HSE06 ΔSCF on r2SCAN+rVV10 geometries gives a C atom (bonded to 3 H and C; one of 2 alike) of intact adsorbed iPrOH on clean MgO(100) slab (coverage 0.71 per nm²) a C 1s BE (vs. E_vac of the adsorbate-free surface, one-point calibration to experiment) of 289.83 eV.
PW6B95-D3(BJ)//ωB97X-D3(BJ) gives an intermediate of the gas-phase ligand exchange Ti(N(CH3)2)2Cl2 + Al(CH3)3 → Ti(N(CH3)2)2(CH3)Cl + Al(CH3)2Cl (singlet, with both the old and the new bonds) (remark: not checked against measurements) a relative enthalpy at 298 K (vs. separated reactants) of -33.5 kJ/mol.
r2SCAN gives interstitial Zn in amorphous Y2O3 (charge +2, mean over cells' lowest sites) (remark: a learned potential made the glass) a QTAIM charge of Zn of 1.23 e and a total spin magnetic moment of 0.0 μ_B.
G0W0@ωB97X-D3(BJ)//ωB97X-D3(BJ) gives gaseous Ta(vinyl)Cl4 (name: tetrachloro(vinyl)tantalum) (remark: not checked against measurements) an EB of occupied level 7 (numbered from the HOMO, degenerate levels grouped) of 13.2 eV, an EB of occupied level 8 (numbered from the HOMO, degenerate levels grouped) of 13.7 eV, an EB of occupied level 9 (numbered from the HOMO, degenerate levels grouped) of 13.7 eV, an EB of occupied level 10 (numbered from the HOMO, degenerate levels grouped) of 14.2 eV, an EB of occupied level 11 (numbered from the HOMO, degenerate levels grouped) of 14.5 eV and an EB of occupied level 12 (numbered from the HOMO, degenerate levels grouped) of 14.9 eV.
RPBE at r2SCAN's lattice gives a B–S defect pair (B_Si–S_C) in 4H-silicon carbide (P6_3mc, No. 186) (4H polytype, charge 0, C3v symmetry) an average distance between the defect B atom and 3 neighboring C atoms of 1.688 Å.
DD-RSH-CAM gives Nb incorporated on the Zr sublattice (Nb_Zr) in zircon (ZrSiO4) a shortest Nb–O bond length, q = +1 of 2.05 Å, a displacement of Nb from the lattice site in charge state +1 of 0.00 Å, a shortest Nb–O bond length, q = 0 of 2.14 Å and a displacement of Nb from the lattice site in charge state 0 of 0.00 Å.
LAK on r2SCAN geometries predicts that an O atom (bonded to 2 In and 1 Ga at 1.84 to 2.25 Å) in amorphous In-Ga-Zn oxide (In:Ga:Zn = 2:1:2) (defect-free, quenched sample 5) (remark: such values missed their lab check; a learned potential made the glass) has a ¹⁷O quadrupolar coupling constant C_Q of 4.27 MHz.
HSE06 gives P on Si's site next to Y on Hf's site in HfSiO4 (I41/amd) (charge -1, spin 1/2, about C1 symmetry, nucleus: Si with 4 O at 1.62 to 1.63 Å, 5.47 Å from the atom with the most spin) (remark: this charge is never the stable one) a Voronoi spin population of the atom of 0.001 electrons.
PBE0-D3(BJ)/SMD//B3LYP-D4 predicts that the aqueous cleavage of the Hf-N bond of HfF3-NH2 (a cluster model of the oxidised surface of a nitride of Hf) by acid hydrolysis with H3O⁺ (3 further explicit waters, etchant at 1 mol/L, hydrolysis) (remark: this method missed its lab check; the metal has fewer neighbors than in many solids, so may react far more easily than its film; the metal may hold too few waters; ωB97M-V's barriers on metals are below measured ones) has a ΔG‡(25 °C, largest rise from reactants or any earlier minimum) of 51.2 kJ/mol and a log₁₀(k_TST/s⁻¹) per bond (25 °C, [etchant] = 1 M) of 3.8.
PBE0-D3(BJ)//ωB97X-D3(BJ) predicts that the gas-phase ligand exchange GeCl4 + BBr3 → GeBrCl3 + BBr2Cl (remark: not checked against measurements) has a molar reaction enthalpy ΔrH at T = 298 K of -18.2 kJ/mol.
r2SCAN gives an O atom (bonded to 3 In; 3.77 Å from the defect) at an O vacancy (charge 0; the missing O was bonded to 3 In; nearest metals In at 1.8 Å, In at 1.9 Å, In at 2.4 Å, Zn at 3.0 Å and In at 3.8 Å) in amorphous In-Zn oxide (In:Zn = 5:1) (remark: such values missed their lab check; a learned potential made the glass) a ¹⁷O quadrupolar coupling constant C_Q of 4.28 MHz and an asymmetry parameter η of the electric field gradient tensor of 0.51.
PBEsol on r2SCAN geometries predicts that B substituting for Mo in amorphous Mo2C (mean over sites) (remark: not checked against measurements; a learned potential made the glass; some hops differ from the host atom's; only 2 sites gave a value; sites were chosen for an easy hop of the host's atom) has a vacancy binding energy, Eb, with a neighbouring Mo vacancy (positive if attractive) of 0.11 eV and a ΔQ relative to Mo self-diffusion (ΔEm − Eb, vacancy mechanism, Eb > 0 for attraction) of 0.25 eV.